DFT results

reaction Rh(acac)3* → Rh(CH3C(O)CHC(CH2)O)(acac)2* + H* on Rh(211) precovered with 5.6 Al per nm², 1.78 nm² cell, acac: acetylacetonate by harmonic transition-state theory on RPBE//rev-vdW-DF2 (remark: may be too fast, as any rise to the separated fragments isn't counted) -> log10 of the reactive uptake coefficient per gas-surface collision at T = 300 °C -14.1